Calculated properties

3C-SiC in F-43m, B replacing C (B(C)), 3C polytype, charge 0, spin 1/2, about C1 symmetry, nucleus: C with 4 Si at 1.88 to 1.90 Å, 3.12 Å from the atom with the most spin; r2SCAN on HSE06 geometries (remark: in a test radical the isotropic part was over 25% off the all-electron value); isotropic ¹³C hyperfine coupling a 15.9 MHz; axial ¹³C hyperfine coupling b (A∥ = a + 2b) 6.56 MHz